[DD-PBE0 on HSE06 geometries] 4H-SiC in P63mc, Be on Si's site next to Ti on Si's site, 4H polytype, charge 0, spin 1, on the hexagonal site of Si and the quasi-cubic site of Si, about Cs symmetry, nucleus: C with 1 Be at 1.79 Å and 3 Si at 1.87 to 1.88 Å, 3.16 Å from the atom with the most spin: ¹³C Fermi contact term a = 5.13 MHz, ¹³C anisotropic hyperfine parameter b (A∥ = a + 2b) = 3.13 MHz, integrated spin magnetization in the atom's Voronoi volume = 0.076 electrons
[r²SCAN on HSE06 geometries] cubic diamond (C), Na at a substitutional site, charge -2, spin 1/2, about C3v symmetry, nucleus: C with 4 C at 1.47 to 1.56 Å and 1 Na at 2.46 Å, 1.47 Å from the atom with the most spin, mean of 3 alike (remark: in a test radical the isotropic part was over 25% off the all-electron value): ¹³C Fermi contact term a = -21.9 MHz, ¹³C anisotropic hyperfine parameter b (A∥ = a + 2b) = -0.94 MHz